Nb2AsP (Pmm2) (1/1 superlattice) was studied in DFT (r2SCAN), where its E_form equals -0.91 eV per atom.
Within DFT (PBE), Na2TaNbO6 (R3) is found to have an E_form of -2.60 eV per atom.
VWSi2C4 (P3m1) (1/1 superlattice) was studied in vdW-DF-cx (remark: doubtful: it includes the strain energy of another functional's geometry), where its E_form equals 0.20 eV per atom.
A sheet of MgI2 was studied in revPBE (remark: doubtful: it includes the strain energy of another functional's geometry), where its E_form equals -1.11 eV per atom.
NiWNb2Mo4 (P4/mmm) (1/1 superlattice) was studied in PET-OMat-S (machine-learned potential), where its E_form equals 0.07 eV per atom.
Within r²SCAN+D3(BJ), SiGeS4 (Pbcm) (2/2 superlattice) is found to have an E_form of -0.63 eV per atom.
Within DFT (PBE), Hg2SeTe (P3m1) is found to have an E_form of -0.16 eV per atom.
Within SCAN, TaNbW2C2N2 (Pmm2) (1/1 superlattice) (remark: doubtful: it includes the strain energy of another functional's geometry) is found to have an E_form of -0.67 eV per atom.
Within DFT (PBEsol), Mg2SnGeO6 (Cm) (1 + 1 superlattice) is found to have an E_form of -2.06 eV per atom.
Within DFT (r2SCAN), InGaAsBi (Pmm2) (remark: doubtful: it includes the strain energy of another functional's geometry) is found to have an E_form of -0.17 eV per atom.
Pt2GeSi (Pmn21) was studied in PET-OMat-S (machine-learned potential), where its E_form equals -0.56 eV per atom.
Within r²SCAN+rVV10, YTaGe2 (Pmc21) (remark: doubtful: it includes the strain energy of another functional's geometry) is found to have an E_form of -0.46 eV per atom.
HgZnS2 (R3m) was studied in MS2 (remark: doubtful: it includes the strain energy of another functional's geometry), where its E_form equals -0.45 eV per atom.
Ni4SiGe3 (Pm) was studied in DFT (r2SCAN), where its E_form equals -0.32 eV per atom.
Tl2AlGaSe2Te2 (R3m) (2/2 superlattice) was studied in PBE+D3(BJ), where its E_form equals -0.21 eV per atom.
BaSnAsI (Pmm2) was studied in DFT (PBE), where its E_form equals -0.67 eV per atom.
MgVAsP (P-6m2) (2/2 superlattice) was studied in DFT (PBEsol) (remark: doubtful: it includes the strain energy of another functional's geometry), where its E_form equals -0.45 eV per atom.
PtSeTe (P3m1) was studied in DFT (PBE) (remark: doubtful: it includes the strain energy of another functional's geometry), where its E_form equals -0.31 eV per atom.
Within PET-OMAD-S (machine-learned potential), TiPtSi2 (Pmn21) is found to have an E_form of -0.65 eV per atom.
A sheet of GeSb2Se4 was studied in DFT (LDA) (remark: doubtful: it includes the strain energy of another functional's geometry), where its E_form equals -0.18 eV per atom.
Within AM05, CsKAl2F8 (P-4m2) (1/1 superlattice) (remark: doubtful: it includes the strain energy of another functional's geometry) is found to have an E_form of -3.21 eV per atom.
Within PET-MAD-S 1.6 (machine-learned potential), LaPd2Ga2 (P4/nmm) is found to have an E_form of -0.89 eV per atom.
Within vdW-DF-C09, Li2Ag4SnGe (P4/mmm) (1/1 superlattice) (remark: doubtful: it includes the strain energy of another functional's geometry) is found to have an E_form of -0.20 eV per atom.
IrPtCo2Si4 (Pm) (1/1 superlattice) was studied in DFT (r2SCAN) (remark: doubtful: it includes the strain energy of another functional's geometry), where its E_form equals -0.58 eV per atom.